{"formula": "Pca2_1 HfO2 (111) slab in vacuum (5 cation layers)", "case": "polar axis along c, 3 HCl adsorbed on each surface per 45 Å² cell", "xc": "r²SCAN+rVV10", "remark": "not checked against measurements", "mean bond length of Cl bound to 1 cation (at the polarization's negative face) [Å]": 2.49, "mean Bader charge of Cl bound to 1 cation (at the polarization's negative face) [e]": -0.67, "mean M–(μ_2-Cl) bond distance on the face with negative bound charge [angstrom]": 2.58, "average partial charge (Bader) of Cl with cation coordination number 2 at the negative polar surface [e]": -0.66, "mean M–(μ_3-O) bond distance on the face with negative bound charge [angstrom]": 2.09, "average partial charge (Bader) of O with cation coordination number 3 at the negative polar surface [e]": -1.30}
{"formula": "Pca2_1 ZrO2 (011) slab in vacuum (8 cation layers)", "case": "polar c axis, Cl⁻ adsorption on the positive face and H⁺ adsorption on the negative face, 1 of each per 38 Å² surface cell", "xc": "r²SCAN+rVV10", "remark": "not checked against measurements", "mean bond length of Cl bound to 1 cation (at the polarization's positive face) [Å]": 2.38, "mean Bader charge of Cl bound to 1 cation (at the polarization's positive face) [e]": -0.64, "average bond length of 2-fold coordinated O at the positive polar surface [angstrom]": 1.98, "average Bader charge on O atoms bonded to 2 cations at the positively polarized surface [e]": -1.25, "average bond length of 3-fold coordinated O at the positive polar surface [angstrom]": 2.11, "average Bader charge on O atoms bonded to 3 cations at the positively polarized surface [e]": -1.29}